DFT results

## ZnCuPtPd (I4/mmm)
r2SCAN+rVV10 results
formation energy: -0.4 eV/atom

## K2ZnPb (Cmcm)
r2SCAN+rVV10 results
volumetric mass density: 4.12 g cm⁻³
E_compound − E_competing phases: 12 meV/atom
cohesive energy: 1.85 eV/atom

## CsCr5Te2Se6 (C2/m)
PBE results
net magnetic moment μ: 0.0 Bohr magnetons per atom

## VRh2Zn (Fm-3m)
PBE results
net magnetic moment μ: 0.2 Bohr magnetons per atom

## AgScSe2 (R3m), element: Ag, temperature: 400, vacancies: 2
PET-MAD, by classical dynamics results
remark: from simulated cells that differ widely
log₁₀ D_tr of Ag (or upper bound) at 400 K for a vacancy fraction of 2% on its sublattice (universal-potential MD): -5.90 cm²/s
log₁₀ Ag-ion conductivity (or upper bound) at 400 K with 2% Ag vacancies from MD with a universal interatomic potential: -0.91 S/cm

## SnRh4 (I4/m)
PBE results
average volume per atom: 15 Å³/atom

## PtNi2Fe (P4/mmm)
r²SCAN results
volumetric mass density: 12.47 g cm⁻³
E_compound − E_competing phases: -21 meV/atom
cohesive energy: 5.16 eV/atom
DOS at the Fermi level: 0.55 per eV per atom

## Fe2MnS4 (Pc)
HSE06 results
calculated smallest direct gap: 2.34 eV
volumetric mass density: 3.12 g cm⁻³

## Ti5B4N3 (P-3m1)
PBE results
net magnetic moment μ: 0.0 Bohr magnetons per atom

## CdTiI6 (R3)
HSE06 results
calculated band gap E_g: 1.7 eV

## NbVP (Pnma)
r²SCAN results
elastic shear modulus: 119.7 GPa
Young's modulus: 305 GPa

## Na6SbOI (F-43m)
r2SCAN+rVV10 results
volumetric mass density: 2.99 g cm⁻³
E_compound − E_competing phases: 70 meV/atom
cohesive energy: 2.53 eV/atom